Calculated properties

According to DFT (r2SCAN), B₆LiY₂ (space group P2/m, No. 10) has a ΔEf of -0.50 eV/atom.